Computed values

Q: What does HSE06 configuration-coordinate curves, with band edges from PBE+U shifted to HSE06 give for Ga23In13N36:Ba (6 nm thick)?
A: The electron capture barrier is 0.0953 eV.

Q: What does HSE06 configuration-coordinate curves, with band edges from PBE+U shifted to HSE06 give for Al6Ga16In14N36:Ba (6 nm thick)?
A: The electron capture barrier is 0.119 eV.

Task: estimate the VASP (PBE+U) result for the lithium–oxygen pair in a film of Ga20In16N36 that is 10 nm thick.
Answer: electron capture barrier 0.139 eV and log10 SRH carrier lifetime -7.78 s

Task: estimate the VASP (HSE06 on PBE+U geometries) result for the lithium–oxygen pair in a film of Ga21In15N36 that is 4 nm thick.
Answer: electron capture barrier 0.133 eV and log10 SRH carrier lifetime -7.85 s

Task: estimate the HSE06 configuration-coordinate curves, with band edges from PBE+U shifted to HSE06 result for Ga19In17N36:Ca (6 nm thick).
Answer: electron capture barrier 0.256 eV

Task: estimate the HSE06 configuration-coordinate curves result for the barium–oxygen pair in a film of Ga17In19N36 that is 10 nm thick.
Answer: electron capture barrier 0.0853 eV